DFT results

Q: What does LDA give for Ir2 La2 Si1 (C2/c, No. 15)?
A: The modulus of elasticity in shear is 35 GPa and the E is 96 GPa.

Q: What does r²SCAN+rVV10 give for Ga2 La3 Zn3 (Cmcm, No. 63)?
A: The modulus of elasticity in shear is 32 GPa and the E is 80 GPa.

Task: estimate the r²SCAN result for Ba1 Mg1 O7 P2 (P2$_{1}$/c, No. 14).
Answer: modulus of elasticity in shear 35 GPa and E 88 GPa

Q: What does r²SCAN give for Ca7PtSn16O32 (P1)?
A: The modulus of elasticity in shear is 38 GPa and the E is 97 GPa.

Q: What does r²SCAN give for Li1 Np1 O4 (P2$_{1}$/c, No. 14)?
A: The modulus of elasticity in shear is 26 GPa and the E is 68 GPa.

Q: What does r²SCAN+rVV10 give for skippenite (Bi$_{2}$TeSe$_{2}$)?
A: The modulus of elasticity in shear is 20 GPa and the E is 49 GPa.

Task: estimate the r²SCAN+rVV10 result for rock-salt LuTe.
Answer: modulus of elasticity in shear 24 GPa and E 66 GPa

Q: What does r²SCAN give for Hf4NiGe4 (C2/m)?
A: The modulus of elasticity in shear is 78 GPa and the E is 199 GPa.

Q: What does r²SCAN+rVV10 give for In2TeSe (P-3m1)?
A: The modulus of elasticity in shear is 14 GPa and the E is 36 GPa.

Q: What does r²SCAN give for Hf5 N6 Nb1 (C2/m, No. 12)?
A: The modulus of elasticity in shear is 157 GPa and the E is 399 GPa.

Q: What does r²SCAN give for CeCr2B6 (Immm)?
A: The modulus of elasticity in shear is 216 GPa and the E is 503 GPa.

Q: What does r²SCAN+rVV10 give for B4 C1 (Cm, No. 8)?
A: The modulus of elasticity in shear is 212 GPa and the E is 494 GPa.
As measured, B4 C1 (R-3m) has a shear modulus of 186.5 GPa (298 K, average of two sources). As measured, B4 C1 (phase not stated) has a Young's modulus of 465 GPa (ceramic, hot-pressed, minor free carbon phase, pulse-echo ultrasound).